First-principles data

1. CaRuP (space group P4/nmm), (101) surface, 10.4 Å film: AM05 (remark: doubtful: it includes the strain energy of another functional's geometry) surface energy per unit area 1.31 J/m2
2. rock-salt TiC, Cu_{Ti}, 1/16 substitution: DFT (r2SCAN) substitutional energy 6.33 eV
3. Hf3 N4 Nb1 (space group R-3m): hybrid DFT (HSE06) electronic DOS in a window of about ±0.2 eV centered on the Fermi energy 0.294 states/eV per atom
4. S4 Sn1 Te1 (space group C2/m), nanosheet, 5 ML: DFT (LDA) (remark: doubtful: the cell may not be fully relaxed) calculated smallest valence-to-conduction band gap at the same k-point 0.911 eV
5. Ca1 O4 Sc2 (space group Cmcm), Y_{Ca}, 1/6 substitution: DFT (r2SCAN) lattice constant a 3.110 Å, b 10.27 Å, c-axis lattice parameter 10.34 Å, average bond length at the dopant site (6 nearest neighbors) 2.338 Å, relative change in volume per atom -0.316 %
6. CoPTe (space group Pca21), (010) surface, 11.6 Å film: LAK (remark: doubtful: it includes the strain energy of another functional's geometry) surface energy per unit area 0.39 J/m2
7. Nb2 P3 Ta1 (space group Cm), neutral V_{Nb} (site 4 of 4), vs. pure elements, 48 atoms/cell: hybrid DFT (HSE06) (remark: doubtful: it includes the strain energy of another functional's geometry) formation energy 5.26 eV
8. Ge5 Si1 Sn2 (space group Pm), neutral V_{Sn} (next to 2 Ge and 2 Si), supercell size: 32 atoms: HISS electronic DOS in a window of about ±0.4 eV centered on the Fermi energy 0.173 states/eV per atom